According to LAK on r²SCAN geometries, the P63mc phase of ZnO incorporating 1.2×10²¹ Lu atoms per cm³ in place of 2.78% of its Zn atoms (neutral dopants in a periodic supercell, undoped r2SCAN lattice parameters, without SOC) (remark: the same calculation in HSE06 missed its lab check) has a Fermi level above the valence band edge of 2.660 eV, a rise of the absorption edge of 1.334 eV, an optical effective mass of the electrons of 0.470 m_e and a unscreened plasma energy of 1.86 eV.
According to DFT-r2SCAN, potassium at an interstitial site (Kᵢ) in elemental silicon (Si) (net charge +1 e) has a distance from K to Si (the 4 nearest Si) of 2.58 Å, a stretching force constant between K and Si (the 4 nearest Si) of 6.3 eV/Å², a distance from K to Si (the 5th to 10th nearest Si) of 2.84 Å and a stretching force constant between K and Si (the 5th to 10th nearest Si) of 3.5 eV/Å².